crystal; space group; functional; result
BaAgSn; C2; hybrid DFT (HSE06); D(E) averaged from about 0.4 eV below to about 0.4 eV above EF 0.271 states/eV per atom
monoclinic Zr3NbPd4Ga4; Cm; DFT (PBEsol); "D(E) averaged from about 0.4 eV below to about 0.4 eV above EF 0.681 states/eV per atom; polycrystalline shear modulus in the Voigt-Reuss-Hill approximation 44.22 GPa; E_Hill 121.0 GPa; Γ-point frequency of the computational cell's topmost phonon branch 237.8 cm-1; E_mix (ref. NbPdGa and ZrPdGa, both I4mm) 10.29 meV/atom; ν (Hill average) 0.368"